First-principles data

orthorhombic Pca2_1 Hf0.5Zr0.5O2 with Y and Ga on 6.25% and 6.25% of the cation sites and compensating V_O on 3.12% of the O sites, stress-free, one quasi-random Hf14Zr14Y2Ga2O62 cell
functional: LDA
direction-averaged clamped-strain static permittivity: 26.1
clamped static relative permittivity along a (long axis): 19.8
ε22(0), electronic plus ionic, at fixed strain: 23.5
static dielectric constant along the polar c axis at fixed strain: 35.0

Mg_i in amorphous TiO2, charge +2, mean over cells
functional: r²SCAN
remark: a learned potential made the glass
atoms-in-molecules charge of Mg at the migration TS: 1.75 e
total spin magnetic moment at the top of the migration barrier: 0 μB
closest-atom distance from Mg in the transition-state configuration for migration: 1.87 Å
distortion energy of the amorphous matrix at the saddle point for migration: 2.67 eV

amorphous InGaZnO4 (a-InGaZnO4), O atom (bonded to 1 Ga and 2 Zn; to 2 Ga and 2 Zn without the defect; 3.92 Å from the defect) at an O vacancy holding one H (charge -1; as H on metal; the missing O was bonded to 1 In, 2 Ga and 1 Zn; nearest metals Ga at 1.8 Å, Ga at 2.1 Å, In at 2.3 Å, Zn at 2.4 Å and In at 3.7 Å)
functional: LAK on r2SCAN geometries
remark: such values missed their lab check; a learned potential made the glass; metals trap two of the electrons, and in HSE06 such forms are almost never as stable as charge +1
C_Q (e²qQ/h) of ¹⁷O: 3.52 MHz

amorphous In2O3 (a-In2O3), O atom (neighbours In at 2.04 Å (which has 4 O), In at 2.09 Å (5 O), In at 2.14 Å (4 O)), defect-free, quenched sample 3, 1 eV broadening, energy scale calibrated to ZnO's measured peak
functional: r2SCAN with half a core hole
remark: such values missed their lab check; a learned potential made the glass
location of the 5th of 5 maxima in the O K-edge absorption cross-section: 544.6 eV